| Formula | Symmetry | Method | Remark | K_0 [GPa] |
|---|---|---|---|---|
| In₂GeO | I-42d, no. 122 | HSE06 | - | 71 |
| Ag₂LaPtGa intermetallic | I4mm, no. 107 | GGA-PBEsol | - | 101 |
| CsAuH₂ (cesium gold hydride) | R-3m, no. 166 | PET-MAD-S 1.6 (machine-learned potential) | doubtful: it relaxed to a cell whose proportions differ from the given one's by over 8% | 11 |
| Y₂SiS | P4/mmm, no. 123 | LDA | - | 91 |
| Sr3YAl8 | P3m1 | PET-OMat-S (machine-learned potential) | - | 54 |
| Sc₂Zn₂Sn intermetallic | Cmmm, no. 65 | HSE06 | - | 79 |
| La2Co2O3S2 | I4/mmm | GGA-PBEsol | not the ground state | 86 |
| LaPdGa₂Al₄ intermetallic | P4/mmm, no. 123 | HSE06 | - | 94 |
| ScRhCu2 | P4/mmm | GGA-PBEsol | - | 156 |
| Al5PSb4 | I-4 | GGA-PBEsol | - | 59 |
| Sr2Ga3Al | Cm | PET-MAD-S 1.6 (machine-learned potential) | - | 40 |
| LaPdTe (lanthanum palladium telluride) | P-6m2, no. 187 | PET-OMat-S (machine-learned potential) | - | 77 |
| LaYRhGe (lanthanum yttrium rhodium germanide) | Amm2, no. 38 | PET-MAD-S 1.6 (machine-learned potential) | - | 73 |
| Sc₂Rh₂Zn intermetallic | Immm, no. 71 | MACE-MPA-0 (machine-learned potential) | - | 106 |
| Pt₃S₂SeOTe₂ | Cm, no. 8 | r²SCAN | doubtful: it relaxed to a cell whose proportions differ from the given one's by over 8% | 33 |
| CaCu₂Si (calcium copper silicide) | P6₃/mmc, no. 194 | GGA-PBEsol | - | 73 |
| TiHfW₂N₄ (titanium hafnium tungsten nitride) | Pmm2, no. 25 | MACE-MPA-0 (machine-learned potential) | - | 325 |
| BaPdInAl₂ intermetallic | I4mm, no. 107 | SevenNet-l3i5 (machine-learned potential) | - | 55 |
| Rb₂VF₄ (rubidium vanadium fluoride) | I4/mmm, no. 139 | MACE-MPA-0+D3(BJ) (machine-learned potential) | - | 40 |
| Ca₄MgSe₅ (calcium magnesium selenide) | R-3m, no. 166 | GGA-PBEsol | - | 54 |
| V₆RuMo intermetallic | Amm2, no. 38 | GGA-PBEsol | - | 231 |
| SrAl₂SiSn | P3m1, no. 156 | HSE06 | - | 52 |
| MgLa₂HfO₆ (magnesium lanthanum hafnium oxide) | C2/m, no. 12 | MACE-MPA-0 (machine-learned potential) | - | 133 |
| Pd₃Pt₅In₄ intermetallic | P-1, no. 2 | GGA-PBEsol | - | 185 |
| CsAlC₂S₅O | P1, no. 1 | SevenNet-0 (machine-learned potential) | - | 22 |
| V2PtSi2 | Immm | PET-OMat-S (machine-learned potential) | - | 180 |
| PtNiCuAl₃ intermetallic | P3m1, no. 156 | MACE-MPA-0 (machine-learned potential) | - | 159 |
| Hf₂CP | P6₃/mmc, no. 194 | MACE-MPA-0 (machine-learned potential) | - | 185 |
| SnPt₂S₂Se₄ | C2/m, no. 12 | HSE06+D3(BJ) | - | 54 |
| Sc2CH2 | P-3m1 | HSE06+D3(BJ) | - | 133 |
| ordered Hf₀.₇₅Ti₀.₂₅C | P4/mmm, no. 123 | GGA-PBEsol | - | 249 |
| Cu2AuIn | P4/mmm | GGA-PBEsol | - | 138 |